First-principles data

formula & symmetry & case & method & remark & result \\
\hline
amorphous In-Ga-Zn-O (In:Ga:Zn = 1:2:1) & - & O atom (bonded to 1 In, 1 Ga and 1 Zn; 2.05 Å from the defect) at interstitial H (charge +1; as a hydroxyl; nearest metals Ga at 2.5 Å, Zn at 2.5 Å, Zn at 2.6 Å, In at 2.8 Å and Ga at 3.0 Å) & HSE06 on r²SCAN geometries & such values missed their lab check; a learned potential made the glass; the sign means little, as η is near 1 & ¹⁷O C_Q 5.07 MHz \\
wurtzite-phase Al$_{0.86}$Sc$_{0.14}$N(0001) layer between two nickel (111) contacts held at the same potential & - & 8 cation monolayers, chemically ordered with zigzag rows of the minor cation, single-domain state, abrupt contacts to fcc Ni strained onto the film & r²SCAN+rVV10 & not checked against measurements & mid-film out-of-plane polarization as a fraction of the bulk value 101 % \\
the reaction CH2CCH* → CH2C* + CH* on Pt(111) & - & - & r²SCAN+rVV10//rev-vdW-DF2 & not checked against measurements & reaction energy with each species adsorbed separately -0.78 eV \\
Pca2₁ HfO$_2$ with 6.25% Er on cation sites, compensated by vacancies on 1.56% of O sites & - & (111) film, -2% biaxial strain, one Hf$_{30}$Er$_2$O$_{63}$ SQS, lowest-barrier unconstrained switching path found, 32 f.u. & HSE06 on r²SCAN+rVV10 geometries & not checked against measurements & ΔE$_{sw}$ (switching barrier) 35.0 meV per formula unit \\
amorphous In-Ga-Zn oxide (In:Ga:Zn = 3:1:2) & - & O atom (bonded to 3 In and 1 Zn; 2.93 Å from the defect) at an O vacancy with one H 4.0 Å away (charge -1; as H on metal; the missing O was bonded to 2 In and 2 Zn; the metals nearest to the vacant site are In at 1.3 Å, In at 1.7 Å, In at 2.8 Å, Zn at 3.8 Å and Ga at 3.8 Å) & HSE06 on r²SCAN geometries & such values missed their lab check; a learned potential made the glass; metals trap two of the electrons, and in HSE06 such forms are almost never as stable as charge +1 & ¹⁷O C_Q 1.00 MHz \\
amorphous In-Ga-Zn-O (In:Ga:Zn = 1:1:2) & - & O atom (bonded to 2 In and 2 Zn; 2.50 Å from the defect) at an O vacancy holding one H (charge -1; as H on metal; the missing O was bonded to 2 In and 2 Zn; nearest metals Zn at 1.7 Å, Zn at 2.0 Å, In at 2.1 Å, In at 2.1 Å and In at 3.1 Å) & HSE06 on r²SCAN geometries & such values missed their lab check; a learned potential made the glass; it may ionize in a larger cell; metals trap two of the electrons, and in HSE06 such forms are almost never as stable as charge +1 & ¹⁷O C_Q -1.97 MHz \\
cubic OsAl & Pm$\bar{3}$m & vacancy-assisted La migration, Al-substitutional, in a pair with V_Al, rich limits at Δμ$_i$ = 0 or zero vacancy formation energy, whichever is reached first, without other compounds & DFT (r2SCAN) & this method missed its lab check; an upper bound; diffusion in real samples may be far faster & Os-rich activation energy for diffusion via equilibrium vacancies 5.84 eV; Al-rich activation energy for diffusion via equilibrium vacancies 6.72 eV \\
amorphous In-Zn-O with In:Zn = 1:5 & - & Zn atom (bonded to 4 O at 1.93 to 2.07 Å), undefected host, quenched structure no. 6 & DFT (r2SCAN) & such values missed their lab check; a learned potential made the glass; the sign means little, as η is near 1 & C_Q(⁶⁷Zn) -20.8 MHz; EFG asymmetry parameter η 0.94 \\
atomistic model 2 of the all-amorphous SiO$_2$-on-InGaZnO$_4$ stack & - & Si atom (bonded to 3 O at 1.63 to 1.65 Å and 1 Si at 2.37 Å; 1.4 Å from the defect's centre; 5.6 Å into the amorphous SiO2 from the interface) at an O vacancy (charge 0; 5.7 Å into the amorphous SiO2 from the interface) in a stack & PBEsol ΔSCF on HSE06 geometries & atoms' shifts narrowly missed their lab check; one small model of the interface; the frozen core made Si's shifts 12% too large in test molecules & E$_B$(Si 2p, with defect) − E$_B$(Si 2p, same atom without defect) -0.59 eV; Si 2p core-level shift in the initial-state approximation, with respect to the same atom in the absence of the defect -0.19 eV; ΔE$_B$^final(Si 2p), screening term only, vs. the same atom without the defect -0.40 eV \\
ordered Hf$_{0.5}$Zr$_{0.5}$O$_2$ & Pc & $\mathrm{N_{O}}$-$\mathrm{Y_{Hf}}$ associate, alloy with ordered site occupancies, energetically preferred defect structure taken separately for each charge & hybrid DFT (HSE06) & the supercell may bias an open shell's anisotropy; not checked against measurements & lowest principal value of the elastic dipole tensor for q = +3, E$_F$ = E$_{VBM}$ (positive = expansive) 14.6 eV; second-largest principal value of the elastic dipole tensor P$_{ij}$ at q = +3 with the Fermi level at the valence band edge (positive sign for expansion) 20.2 eV; most positive principal value of the elastic dipole tensor for charge state +3, Fermi level pinned at the VBM (positive for an expansive defect) 24.4 eV \\
Zn-Ti co-doped h-BN-like AlN (16.7% Zn, 16.7% Ti of cation sites), constrained to be planar & - & on a wurtzite-phase (0001) template at 0% epitaxial strain, single quasirandom Al$_{32}$Zn$_8$Ti$_8$N$_{48}$ supercell & HSE06 on r²SCAN+rVV10 geometries & not checked against measurements & relative energy (wurtzite film = 0) 331.5 meV per formula unit \\
hydroxylated monoclinic HfO2(001), with 7.6 bridging OH per nm² & - & F atom (bonded to Si; F-Si 1.64 Å) of intact adsorbed SiF4, coverage 0.95 per nm² & HSE06 ΔSCF on r²SCAN+rVV10 geometries & not checked against measurements & chemical shift ΔE$_b$ of the fluorine 1s binding energy relative to fluorine bonded to silicon in SiF$_4$ vapour -3.91 eV \\